product complex of the gas-phase ligand exchange Mo(N(CH3)2)4 + AlCl3 → Mo(N(CH3)2)3Cl + Al(N(CH3)2)Cl2, S = 0 / ωB97X-D3(BJ) (ωB97X-V for some structures) (remark: spin-contaminated) / entropy at 298 K and 1 bar relative to the separated reactants: -198.2 J/(mol K)
gas-phase adduct of HfF$_{4}$ with PH$_{3}$ preceding protonolysis to Hf(PH$_{2}$)F$_{3}$ and HF, S = 0 / ωB97X-D3(BJ) / entropy at 298 K and 1 bar relative to the separated reactants: -126.3 J/(mol K) / total Hirshfeld charge on the first reactant's atoms: -0.26 e
gas-phase adduct of Ru(CH$_{3}$O)F$_{4}$ with CH$_{3}$OH preceding protonolysis to Ru(CH$_{3}$O)$_{2}$F$_{3}$ and HF, spin-3/2 state / ωB97X-D3(BJ) / entropy at 298 K and 1 bar relative to the separated reactants: -166.9 J/(mol K) / total Hirshfeld charge on the first reactant's atoms: -0.24 e / net spin population on the first reactant's atoms: 2.99
entrance-channel complex of the gas-phase AlHF$_{2}$ + BH$_{3}$ → AlH$_{2}$F + BH$_{2}$F exchange reaction, S = 0 / ωB97X-D3(BJ) / entropy at 298 K and 1 bar relative to the separated reactants: -142.3 J/(mol K) / Al-B distance (additional bond between the two reactants): 2.12 Å / Al-B Mayer bond order (additional bond between the two reactants): 0.41 / H-B distance (additional bond between the two reactants): 1.29 Å / H-B Mayer bond order (additional bond between the two reactants): 0.51 / total Hirshfeld charge on the first reactant's atoms: 0.13 e
reactant complex of the gas-phase abstraction Rh(EtCp)(CO)2 + F → Rh(cyclo[C(CHCH3)CHCHCHCH])(CO)2 + HF, multiplicity: doublet / ωB97X-D3(BJ) / entropy at 298 K and 1 bar relative to the separated reactants: -118.7 J/(mol K) / Rh-F distance (additional bond between the two reactants): 2.21 Å / Rh-F Mayer bond order (additional bond between the two reactants): 0.61 / total Hirshfeld charge on the first reactant's atoms: 0.45 e / net spin population on the first reactant's atoms: 0.78